First-principles data

1. tetragonal FeBiO4 (space group I41md): TPSS (remark: doubtful: it includes the strain energy of another functional's geometry) ΔEf -1.05 eV per atom
2. hexagonal tin telluride (SnTe) (space group P63/mmc): SCAN DOS near EF (about ±0.2 eV) 0.156 states/eV per atom, average vF 6.209 10⁵ m/s